Computed values

Q: What does the DFT code (rVV10) give for SiGeO4 with the CAN topology and 9 –CF2– linkages?
A: The static permittivity is 4.03, the binding of H2O is 37.5 kJ/mol and the density is 2.49 g/cm³.

Task: estimate the PBE-D3 result for CHA zeolite SiO2 containing 2 –CF2– linkages.
Answer: static permittivity 3.01, binding of H2O 41.0 kJ/mol and density 1.61 g/cm³